Simulation summary

[rVV10] SiS2 (#14): hole effective mass (harmonic mean over directions) = 1.470 m0, arithmetic mean of the Voigt and Reuss shear moduli = 10.60 GPa, Hill-averaged Young's modulus = 27.07 GPa, ν_VRH = 0.277
[DFT-PBEsol] CsNa2TaS4 (I-42m) (remark: doubtful): hole effective mass (harmonic mean over directions) = 1.458 m0
[DFT-r2SCAN] Rb2Li2ZnCdSe4 (#21): hole effective mass (harmonic mean over directions) = 0.789 m0, arithmetic mean of the Voigt and Reuss shear moduli = 15.63 GPa, Hill-averaged Young's modulus = 39.20 GPa, largest normal-mode wavenumber at the simulation cell's Brillouin-zone center = 373.6 1/cm, ν_VRH = 0.254, vL (polycrystal) = 3.290 km/s
[DFT-PBEsol] Al4GaP2As3 (Cm): hole effective mass (harmonic mean over directions) = 0.357 m0, formation energy referenced to the Imm2 phases of Al5P2As3 and Ga5P2As3 = 0.53 meV per atom